## TiMnPd6 (P4/mmm), at 10 GPa
hybrid DFT (HSE06) results
bulk modulus K: 213 GPa

## V₃NiN (Pm-3m)
DFT-PBEsol results
bulk modulus K: 251 GPa